Task: estimate the DFT-LDA result for the (100) CoPd$_3$Ni$_2$ surface [#12] (d$_{slab}$ = 12.8 Å).
Answer: surface energy 1.9 J/m^2

Task: estimate the PW91 result for the (100) In$_2$BAs$_3$ surface [#44] (d$_{slab}$ = 5.9 Å).
Answer: surface energy 0.5 J/m^2

Q: What does DFT (PBEsol) give for the (100) BaSrF$_4$ surface [#129] (d$_{slab}$ = 6.3 Å)?
A: The surface energy is 0.5 J/m^2.

Q: What does DFT (r2SCAN) give for the (110) D03-ordered triiron aluminide surface (d$_{slab}$ = 4.0 Å) (remark: doubtful: it includes the strain energy of another functional's geometry)?
A: The surface energy is 2.2 J/m^2.

Q: What does DFT-LDA give for the (11-20) surface of trigonal Mg3SSeTe [P3m1] (8.6 Å film) (remark: doubtful: it includes the strain energy of another functional's geometry)?
A: The surface energy is 0.5 J/m^2.

Q: What does DFT (r2SCAN) give for the (100) surface of TaW [Cmmm] (8.1 Å film) (remark: doubtful: it includes the strain energy of another functional's geometry)?
A: The surface energy is 3.6 J/m^2.

Q: What does DFT (PBE) give for the (100) Hf$_2$Zr$_2$AuCu surface [#12] (d$_{slab}$ = 5.6 Å) (remark: doubtful: it includes the strain energy of another functional's geometry)?
A: The surface energy is 2.3 J/m^2.

Task: estimate the DFT (r2SCAN) result for the (010) Pd$_4$Ni$_2$Si$_3$ surface [#38] (d$_{slab}$ = 10.6 Å).
Answer: surface energy 2.0 J/m^2

Task: estimate the PBE+D3(BJ) result for the (100) GaAl$_4$Sb$_5$ surface [#44] (d$_{slab}$ = 4.3 Å) (remark: doubtful: it includes the strain energy of another functional's geometry).
Answer: surface energy 0.7 J/m^2

Q: What does DFT (PBEsol) give for the (110) BeFeCoSi surface [#216] (d$_{slab}$ = 9.4 Å) (remark: doubtful)?
A: The surface energy is 2.9 J/m^2.

Q: What does DFT (r2SCAN) give for the (10$\bar{1}$1) T2-MgAl$_2$C$_2$ surface (d$_{slab}$ = 5.2 Å)?
A: The surface energy is 1.6 J/m^2.

Q: What does DFT (PBE) give for the (11$\bar{2}$0) wurtzite boron nitride surface (d$_{slab}$ = 6.4 Å) (remark: doubtful: it includes the strain energy of another functional's geometry)?
A: The surface energy is 2.5 J/m^2.